DFT results

formula & symmetry & case & method & result \\
\hline
CaRh2GaSi & I4mm & at 5 GPa & DFT (LDA) & density of states N(E) averaged over approximately E_F ± 0.2 eV 0.412 states/eV per atom \\
tetragonal ZrGa2Ge & P4/mmm & - & DFT-r2SCAN & E_f -0.36 eV atom⁻¹ \\